DFT results

alpha-Fe2O3 in R-3c, +1.5% biaxial strain in the (0001) plane by rSCAN (remark: doubtful: the run may have ended in a false, metastable or unconverged electronic or spin state) => largest local magnetic moment (spin contribution) 4.003 μB [experiment: unstrained Fe2O3 (α, corundum, R-3c): ordered moment 5 μB (for Fe, approximate, neutron diffraction)]